DFT results

RbTlSn₂Cl₆ in No. 146 was studied in DFT (r2SCAN) (remark: doubtful: it relaxed to a cell whose proportions differ from the given one's by over 8%), where its m_h* (harmonic average over directions) equals 1.383 m0, its G_H equals 1.93 GPa, its Hill-averaged Young's modulus equals 5.42 GPa, its single-crystal elastic constant C11 equals 17.70 GPa and its single-crystal elastic constant C12 equals 13.17 GPa. ZnCdAt₄ in No. 82 ((1+1) SL) was studied in rev-vdW-DF2, where its m_h* (harmonic average over directions) equals 0.444 m0. Within DFT (r2SCAN), Rb₃TaSe₂Po₂ in No. 42 is found to have a m_h* (harmonic average over directions) of 0.860 m0. Lu₂NbVO₈ in No. 82 was studied in DFT (PBEsol) (remark: doubtful), where its m_h* (harmonic average over directions) equals 2.491 m0. Within DFT (PBEsol), YAgS₂ in No. 12 is found to have a m_h* (harmonic average over directions) of 0.435 m0, a G_H of 22.68 GPa, a Hill-averaged Young's modulus of 60.17 GPa, a ν_H of 0.327, a longitudinal wave velocity of the polycrystalline aggregate of 4.256 km s⁻¹ and a transverse sound velocity v_t of the polycrystalline aggregate of 2.159 km s⁻¹. Mg₅HgS₂Se₂Te₂ in No. 1 was studied in vdW-DF3-opt1 (remark: doubtful), where its m_h* (harmonic average over directions) equals 0.717 m0. MgZn₃Se₄ in No. 156 was studied in DFT (PBEsol), where its m_h* (harmonic average over directions) equals 0.295 m0, its G_H equals 23.34 GPa, its Hill-averaged Young's modulus equals 61.93 GPa, its single-crystal elastic constant C11 equals 93.88 GPa and its single-crystal elastic constant C12 equals 46.00 GPa. Cd₄ZnHgSe₆ in No. 8 was studied in DFT (r2SCAN), where its m_h* (harmonic average over directions) equals 0.183 m0, its highest Gamma-point phonon wavenumber of the calculated cell equals 205.8 1/cm and its mixing energy relative to Cd₂HgSe₃ and Cd₂ZnSe₃ in the P3m1 structure equals -1.759 meV/atom. Sr2LaNbO6 in R-3 was studied in WC (remark: doubtful), where its m_h* (harmonic average over directions) equals 2.977 m0. Within DFT (r2SCAN), Be₂Ge₂P₃Sb in No. 5 is found to have a m_h* (harmonic average over directions) of 0.207 m0. Within HISS, HfZr₂Ru₃Fe₃Si₃ in No. 44 is found to have a m_h* (harmonic average over directions) of 0.286 m0, a G_H of 145.5 GPa, a Hill-averaged Young's modulus of 363.1 GPa, a highest Gamma-point phonon wavenumber of the calculated cell of 363.4 1/cm, a mixing energy relative to ZrRuFeSi and HfRuFeSi in the F4̄3m structure of -0.105 meV/atom and a ν_H of 0.248. Within DFT (PBEsol), Zn6S3Se2Te in P3m1 (remark: doubtful: the gap is so narrow that the bands may be inverted) is found to have a m_h* (harmonic average over directions) of 0.267 m0. KAuTe₂ in No. 127 was studied in DFT (r2SCAN) (remark: doubtful), where its m_h* (harmonic average over directions) equals 1.169 m0. Na₅LiO₆ in No. 155 was studied in AM05, where its m_h* (harmonic average over directions) equals 2.913 m0. PCl₃ in No. 2 was studied in DFT (LDA) (remark: doubtful), where its m_h* (harmonic average over directions) equals 1.687 m0. CsKLiP in R3m was studied in SCAN+rVV10 (remark: doubtful: it relaxed to a cell whose proportions differ from the given one's by over 8%), where its m_h* (harmonic average over directions) equals 0.403 m0. MgZn3Se3Te in Cm was studied in DFT (PBEsol), where its m_h* (harmonic average over directions) equals 0.270 m0, its G_H equals 21.67 GPa, its Hill-averaged Young's modulus equals 57.42 GPa, its highest Gamma-point phonon wavenumber of the calculated cell equals 302.6 1/cm, its mixing energy relative to Zn₄Se₃Te and Mg₄Se₃Te in the Cm structure equals 11.34 meV/atom and its ν_H equals 0.325. Within DFT (PBEsol), BaMg₂SbBi in No. 156 is found to have a m_h* (harmonic average over directions) of 0.182 m0, a G_H of 24.15 GPa, a Hill-averaged Young's modulus of 59.58 GPa, a single-crystal elastic constant C11 of 70.47 GPa and a single-crystal elastic constant C12 of 21.90 GPa. Al₂SeS in No. 10 was studied in DFT (LDA), where its m_h* (harmonic average over directions) equals 0.437 m0 and its highest Gamma-point phonon wavenumber of the calculated cell equals 482.5 1/cm. SnPtSe4 in Imma was studied in DFT (PBEsol) (remark: doubtful: the gap is so narrow that the bands may be inverted), where its m_h* (harmonic average over directions) equals 0.482 m0. LiNaGa2S4 in I-4 was studied in TM, where its m_h* (harmonic average over directions) equals 0.721 m0. MgGaAlSe2STe in P1 was studied in N12 (remark: doubtful), where its m_h* (harmonic average over directions) equals 1.142 m0. Tl2SiCl6 in Fm-3m was studied in N12 (remark: doubtful), where its m_h* (harmonic average over directions) equals 1.277 m0. MgCdHgZnTe₄ in No. 6 was studied in r2SCAN+D3(BJ), where its m_h* (harmonic average over directions) equals 0.231 m0 and its mixing energy relative to MgCd₂ZnTe₄ and MgHg₂ZnTe₄ in the Pmm2 structure equals 0.438 meV/atom. Cd₅SSe₃Te in No. 44 was studied in DFT (r2SCAN), where its m_h* (harmonic average over directions) equals 0.269 m0. Within DFT (r2SCAN), Mg2Hg2Te3Se in Cm is found to have a m_h* (harmonic average over directions) of 0.281 m0, a highest Gamma-point phonon wavenumber of the calculated cell of 286.8 1/cm and a mixing energy relative to MgHgSe₂ and MgHgTe₂ in the Cm structure of -10.05 meV/atom. MgHfF₆ in No. 225 was studied in DFT (r2SCAN) (remark: doubtful), where its m_h* (harmonic average over directions) equals 3.403 m0. Within DFT (r2SCAN), Pb₆S₅Se in No. 12 (remark: doubtful) is found to have a m_h* (harmonic average over directions) of 0.147 m0. SrCaNb2N2O4 in I4mm was studied in DFT (r2SCAN), where its m_h* (harmonic average over directions) equals 0.733 m0 and its highest Gamma-point phonon wavenumber of the calculated cell equals 937.9 1/cm. Within DFT (r2SCAN), PbSnSTe in No. 11 is found to have a m_h* (harmonic average over directions) of 0.127 m0. GaAl₃P₃Sb in No. 156 was studied in DFT (r2SCAN) (remark: doubtful: the gap is so narrow that the bands may be inverted), where its m_h* (harmonic average over directions) equals 0.282 m0. KVCl₆ in No. 216 was studied in DFT (r2SCAN) (remark: doubtful), where its m_h* (harmonic average over directions) equals 1.606 m0.